First-principles data

| compound | case | method | remark | result |
|---|---|---|---|---|
| In at the Ir(111)/TiN(111) coincidence interface with Ti-terminated TiN | area per solute 1.02 nm², supercell with 16:13 surface cells, rotation angle 13.9°, in-plane strains in TiN of 0.8% and 0.8% | GGA-PBEsol | the same calculation in r2SCAN missed its lab check; an idealized interface, with no sites tried inside the TiN; the conductor would break within itself first | Rice-Wang change in cleavage work per impurity atom (negative when embrittling), impurity left on the TiN side of the cleaved interface -0.79 eV |
| Ta at the Σ11 (332)[1-10] symmetric tilt grain boundary of fcc Cu | solute concentration at the boundary of 1 atom/1.20 nm² | GGA-PBEsol | only its sign in r2SCAN was checked against measurements | ΔW_sep per solute atom (Rice-Wang), solute at the most stable site of either fracture surface, negative for embrittlement 0.25 eV |
| substitutional Si on the Ti site at the Σ5 (210)/[001] STGB of rock-salt TiN | solute concentration at the boundary of 1 atom/0.80 nm² | RPBE | not checked against measurements | ΔW_sep per solute atom (Rice-Wang), solute at the most stable site of either fracture surface, negative for embrittlement -0.67 eV |
| V at the coincidence interface of Mo(001) with TiN(001) | one solute atom per 0.79 nm², matched at 8:9 surface cells, rotated by 45°, TiN strained by -0.7% and -0.7% | GGA-PBEsol | the same calculation in r2SCAN missed its lab check; an idealized interface, with no sites tried inside the TiN | Rice-Wang change in cleavage work per impurity atom (negative when embrittling), impurity left on the TiN side of the cleaved interface 3.88 eV |
| titanium on the aluminum sublattice at the (113)[1-10] symmetric tilt CSL boundary (Σ = 11) in the L1_2 phase of Al3Sc | solute concentration at the boundary of 1 atom/1.11 nm² | GGA-PBEsol | not checked against measurements | ΔW_sep per solute atom (Rice-Wang), solute at the most stable site of either fracture surface, negative for embrittlement 0.14 eV |
| Zn-doped Σ9 (114)[1-10] symmetric tilt grain boundary in bcc W | solute concentration at the boundary of 1 atom/0.85 nm² | r²SCAN | only its sign was checked against measurements | Rice-Wang strengthening energy per solute atom (positive = strengthening, negative = embrittling), solute left at its as-cleaved site -1.39 eV; change in work of separation per area, solute retained at the site exposed by cleavage -0.26 J m⁻² |
| interfacial In at coincident Mo(110)/Ru(0001) | interfacial solute density of one atom per 1.05 nm², 15:16 surface cells in coincidence at 24.7°, ruthenium layer strained by 3% and 0.9% | GGA-PBEsol | the same calculation in r2SCAN missed its lab check; an idealized interface, with no sites tried inside the Ru | Rice-Wang change in work of separation per solute atom, solute on the Ru fracture surface (negative if embrittling) -1.36 eV |
| Ar at the Σ5 (310)[001] symmetric tilt grain boundary in bcc Mo | one solute atom per 0.78 nm² | RPBE | only its sign in r2SCAN was checked against measurements | Rice-Wang strengthening energy per solute atom (positive = strengthening, negative = embrittling), solute left at its as-cleaved site -6.55 eV |
| Al substituting for Si at the coincidence interface of tetragonal MoSi2(110) with β-Si3N4(0001) | area per solute 0.53 nm², supercell with 3:1 surface cells, rotation angle 29.9°, in-plane strains in Si3N4 of 3.1% and 2.8% | GGA-PBEsol | the same calculation in r2SCAN missed its lab check; an idealized interface, with no sites tried inside the Si3N4; the fracture surfaces are metastable; holds only for this coverage, as the guest rebuilds the face; includes a transfer of charge that parted faces wouldn't have | Rice-Wang change in cleavage work per impurity atom (negative when embrittling), impurity left on the Si3N4 side of the cleaved interface -0.64 eV |
| P on an Al site at the Al-terminated θ-CuAl2(001)/N-terminated WC-type TaN(0001) coincidence interface | area per solute 1.08 nm², supercell with 3:15 surface cells, rotation angle 15°, in-plane strains in TaN of 0.1% and -3.7% | GGA-PBEsol | the same calculation in r2SCAN missed its lab check; an idealized interface, with no sites tried inside the TaN; may depend strongly on the coverage; the conductor would break within itself first; the fracture surfaces are metastable | Rice-Wang change in cleavage work per impurity atom (negative when embrittling), impurity left on the CuAl2 side of the cleaved interface -0.83 eV |
| interstitial N at the coincidence interface of Si-terminated CoSi2(111) with bcc Ta(110) | interfacial solute density of one atom per 1.22 nm², 5:8 surface cells in coincidence at 24.7°, tantalum layer strained by 0.5% and -1.5% | RPBE | the same calculation in r2SCAN missed its lab check; an idealized interface, with no sites tried inside the Ta; the conductor would break within itself first | Rice-Wang change in cleavage work per impurity atom (negative when embrittling), impurity left on the CoSi2 side of the cleaved interface 1.86 eV |
| Ti at the coincidence interface of Ir(111) with Ti(0001) | one solute atom per 1.02 nm², matched at 16:13 surface cells, rotated by 13.9°, Ti strained by 2.7% and 2.7% | r²SCAN | this method missed its lab check; an idealized interface, with no sites tried inside the Ti; the interface's composition is only metastable; the conductor would break within itself first | Rice-Wang change in work of separation per solute atom, solute on the Ti fracture surface (negative if embrittling) 3.54 eV; ΔW_sep (solute on the Ti fracture surface) 0.55 J m⁻² |